At the r²SCAN level, the ordered Cs0.2Rb0.8F (010) surface (space group C2/m) (8.0 Å slab) shows a specific surface energy of 0.35 J/m².